Simulation summary

formula & space group & case & functional & average volume per atom [Å³ per atom] \\
\hline
Hg$_2$BeSTe$_2$ & I-4m2 & - & PET-MAD-S 1.6 (machine-learned potential) & 27.7 \\
Mg$_4$CuGa & I422 & +1.6% biaxial strain in the (110) plane & PBEsol & 19.2 \\